Calculated properties

Calculations on TiCo7 [P-6m2] (+1.5% biaxial strain in the (0001) plane, other dimensions held) with SevenNet-0 (machine-learned potential) yield an elastic strain energy of 6.027 meV atom⁻¹ and an average in-plane stress (σxx + σyy)/2 (tensile > 0) of 5.504 GPa.

Calculations on ZrFeCoGa [F-43m] with PET-OMat-S (machine-learned potential) yield a formation enthalpy of -0.35 eV per atom.

With DD-RSH-CAM, we obtain for C10H10Cl2HgN6O2 [P-1] (pressurized to 3 GPa) a calculated minimum direct energy gap of 4.867 eV.

Calculations on CrW3C2N2 [P3m1] with HSE06 hybrid DFT yield a V/N of 9.6 A^3/atom.

With HSE06 hybrid DFT, we obtain for AgCdAlTe3 [Cm] (biaxial ε∥ = +0.8%, (001) plane) a calculated bandgap energy of 1.28 eV.

Calculations on barium zincate [P3_121] (uniaxial strain ε = -1% along [0001]) with HSE06 hybrid DFT yield an average lateral strain of 0.314 %.

Calculations on HfPdCo [I4mm] with r2SCAN meta-GGA yield a net magnetization of 0.41 μ_B/atom.

With r2SCAN meta-GGA, we obtain for CoNi7Si2Ge2 [Pm] (+1% biaxial strain in the (010) plane) a mean density of states in a window of roughly ±0.4 eV centred on EF of 0.429 states/eV per atom, an elastic strain energy of 1.580 meV atom⁻¹ and an average in-plane stress (σxx + σyy)/2 (tensile > 0) of 2.298 GPa.

With MACE-MPA-0 (machine-learned potential), we obtain for Cu2CdGeTe4 [P1] a V/N of 30.1 A^3/atom.

Calculations on CrRh [Pmma] with OFR2 yield a formation enthalpy of -0.04 eV per atom.

Calculations on Ti3Te4 [C2/m] (at 4.5 GPa) with SevenNet-0 (machine-learned potential) yield a V/N of 22.5 A^3/atom.

With DFT (PBEsol), we obtain for FeCuSi [Cmcm] a distance from iron to the furthest atom in its first coordination sphere of 2.596 Å.

With DFT (PBEsol), we obtain for Zr4NbC5 [I4/m] a formation enthalpy of -0.89 eV per atom.

With DFT (PBEsol), we obtain for lithium hexafluorostannate [R3] (in the Li2PbF6 lattice) an electron effective mass m* of 0.86 mₑ.

With HSE06 hybrid DFT, we obtain for Y2LuHf3Ir6 [Immm] a V/N of 18.3 A^3/atom.

Calculations on Li2FeBr5 [Cm] with DFT (PBEsol) yield a formation enthalpy of -1.07 eV per atom.